DFT results

bare TiN(100), Ru atom (bonded to 8 C) of intact adsorbed RuCpEt(CO)2, coverage 0.86 per nm²
functional: RPBE ΔSCF on r²SCAN+rVV10 geometries
remark: not checked against measurements; less sure for a transition metal in a compound
core-level Ru 3d5/2 binding-energy shift (relative to Ru bonded to 8 C in gaseous RuCpEt(CO)2, after adding the adsorbate-free surface's work function): -3.40 eV